Calculated properties

Crystal	Method	Surface energy γ [J m-2]
rhombohedral barium titanate (213̄1)	r2SCAN	1.21